Computed values

## bare TiN(100) surface, reaction [C4H9S]* + WF6 → F* + [C4H9S]WF5 at a full inhibitor layer of butanethiol (bound by BuSH → C4H9S* + ½ H2; 5.6 per nm²), less one molecule per cell,, A = 1.78 nm² per cell
r2SCAN+rVV10 results
remark: an unconfirmed saddle; the reference layer relaxed to a lower form
qB(reacting Ti, TS) from Bader charge analysis: 1.96 e
qB(reacting S, TS) from Bader charge analysis: -0.53 e
qB(reacting W, TS) from Bader charge analysis: 2.89 e
qB(reacting F, TS) from Bader charge analysis: -0.75 e